Computed values

formula; space group; system; theory; result
Zr6CoAl2; No. 189; +3% uniaxial strain along [11-20]; PET-OMat-S (machine-learned potential); "ΔE vs. the undeformed cell 6.127 meV per atom; uniaxial stress (+ tensile, − compressive) 3.251 GPa"
Ge4S2SeTe; Cm; +3% uniaxial strain along [001]; PBEsol; "ΔE vs. the undeformed cell 2.674 meV per atom; uniaxial stress (+ tensile, − compressive) -0.489 GPa"
tetragonal perovskite PbTiO3; -; +1.5% uniaxial strain along [110], other dimensions held; revPBE; "ΔE vs. the undeformed cell 1.811 meV per atom; uniaxial stress (+ tensile, − compressive) 2.685 GPa"
In5N2P3; Cm; -3% biaxial strain in the (11-20) plane, other dimensions held; PET-OMat-S (machine-learned potential); "ΔE vs. the undeformed cell 22.96 meV per atom; half-trace of the in-plane stress tensor (compression negative) -5.935 GPa"
1T-HfSe2; -; -0.5% biaxial strain in the (0001) plane; CHGNet 0.3.0+D3(BJ) (machine-learned potential); "ΔE vs. the undeformed cell 0.266 meV per atom; half-trace of the in-plane stress tensor (compression negative) -0.307 GPa"
CuZn2ScSe4; No. 121; -1% biaxial strain in the (001) plane; PBE; ΔE vs. the undeformed cell 1.036 meV per atom
α-PbO; No. 129; -1.5% biaxial strain in the (001) plane; rev-vdW-DF2; "ΔE vs. the undeformed cell 3.299 meV per atom; half-trace of the in-plane stress tensor (compression negative) -1.675 GPa"
Bi2Br3I3; -; freestanding sheet, +4.8% uniaxial strain in its plane, at right angles to a shortest lattice vector, other dimensions held; PBE; "ΔE vs. the undeformed cell 4.553 meV per atom; uniaxial stress as force per unit width (positive for tension) 0.490 N/m"
ScGaN2; No. 156; +1% biaxial strain in the (11-20) plane; BLYP; "ΔE vs. the undeformed cell 2.005 meV per atom; half-trace of the in-plane stress tensor (compression negative) 2.318 GPa"
Pd4Se; No. 114; +1% biaxial strain in the (001) plane; PET-OMAD-S (machine-learned potential); "ΔE vs. the undeformed cell 1.549 meV per atom; half-trace of the in-plane stress tensor (compression negative) 1.623 GPa"
Ge3Si3N8; No. 174; -1% biaxial strain in the (0001) plane; PET-OMat-S (machine-learned potential); "ΔE vs. the undeformed cell 3.312 meV per atom; half-trace of the in-plane stress tensor (compression negative) -4.573 GPa"
Cr2HfTiN4; P2/m; +1.2% shear strain between [100] and [010]; PET-OMat-S (machine-learned potential); "ΔE vs. the undeformed cell 0.580 meV per atom; shear component of the stress tensor 1.602 GPa"